Compound & Space group & Case & Functional & Remark & Result & measured \\
\hline
Mn$_2$Sc$_2$N$_3$Cl$_3$ & #187 & - & hybrid DFT (HSE06) & - & net magnetic moment μ 0.72 μB/atom & - \\
AlZr & P-6m2 & - & DFT (PBE) & - & lowest optical phonon frequency at Γ (imaginary shown as negative) 150.5 1/cm & - \\
TiMoSi2 & P21/m & -1.2% uniaxial strain along [001] & MACE-MPA-0 (machine-learned potential) & doubtful: it relaxed to a cell whose proportions differ from the given one's by over 8% & atomic volume 14.4 Å³ per atom & - \\
Nb$_2$Li$_{16}$N$_8$O & #148 & +1.6% biaxial strain in the (0001) plane & AM05 & - & calculated direct band gap 3.439 eV & - \\
Mg$_2$AsI & #156 & - & PET-OMat-S (machine-learned potential) & - & C$_{44}$ 5.41 GPa; Hill-averaged Poisson ratio 0.329 & - \\
Hg$_2$SSe & #115 & - & PET-MAD-S 1.6+D3(BJ) (machine-learned potential) & - & lowest optical phonon frequency at Γ (imaginary shown as negative) 22.76 1/cm & - \\
HfTiW2Mo2 & Imm2 & on the lattice of HfZrW2Mo2 & DFT (PBEsol) & - & average DOS within approximately ±0.2 eV of the Fermi level 0.501 states/eV per atom & - \\
simple cubic Ge & - & - & DFT (PBE) & - & DOS at the Fermi level 0.506 states/eV per atom; C$_{44}$ 10.80 GPa & - \\
ZnO & #123 & -1.2% biaxial strain in the (001) plane & hybrid DFT (HSE06) & doubtful: the step to a band edge, which was taken from another method's bands, may not hold here & calculated bandgap energy 1.24 eV & unstrained ZnO (phase not stated): band gap = 3.37 eV (bulk literature value) \\
CrTiCl$_6$ & - & two-dimensional crystal & DFT (r2SCAN) & - & maximum local spin moment 3.096 μB & - \\
Ga4AlSb5 & R3m & - & PET-MAD-S 1.6 (machine-learned potential) & - & polycrystalline shear modulus in the Voigt-Reuss-Hill approximation 27.84 GPa; Young's modulus (Voigt–Reuss–Hill average) 70.28 GPa; C$_{11}$ 91.63 GPa; C$_{12}$ 30.54 GPa; C$_{13}$ 25.14 GPa; C$_{33}$ 98.06 GPa & - \\
ZnCu$_2$Ni & #123 & +1.6% uniaxial strain along [110] & CHGNet 0.3.0 (machine-learned potential) & - & E(ε) − E(0) 1.104 meV atom⁻¹; σ (uniaxial, tension positive) 1.762 GPa & - \\